{"compound": "BaPb2Sc4O9", "space_group": "R-3m", "method": "MACE-MPA-0+D3(BJ) (machine-learned potential)", "remark": "doubtful: the cell and its end members may not have kept one structure", "energy of mixing ΔE_mix (reference states: Ba₃Sc₄O₉ and Pb₃Sc₄O₉, both in space group R3̄m) [meV atom⁻¹]": -32.16}